DFT results

When Pd3NbMg2 (P4/mmm, #123) is calculated with PBEsol, the resistivity times mean free path, ρλ (in the basal plane) is 11.50 10⁻¹⁶ Ω m², the resistivity times mean free path, ρλ (along c) is 11.82 10⁻¹⁶ Ω m², the Poisson's ratio (Hill average) is 0.296, the longitudinal speed of sound in a polycrystal is 5.129 km/s, the transverse speed of sound in a polycrystal is 2.763 km/s and the elastic Debye temperature is 368.2 K.